First-principles data

| compound | system | method | remark | core-level O 1s binding-energy shift (relative to its element's mean in the defect-free film) [eV] |
|---|---|---|---|---|
| amorphous InGaZnO4 (a-InGaZnO4) | O atom (neighbours Ga at 1.97 Å (which has 5 O), Zn at 2.11 Å (5 O), In at 2.16 Å (5 O), In at 2.33 Å (4 O); 3.54 Å from the defect) at an O vacancy (charge 0; the missing O was bonded to 2 In, 1 Ga and 1 Zn; nearest metals In at 1.9 Å, Zn at 2.0 Å, Ga at 2.0 Å, In at 2.1 Å and Zn at 3.3 Å) | HSE06 ΔSCF on r2SCAN geometries | not checked against measurements; a learned potential made the glass | 0.30 |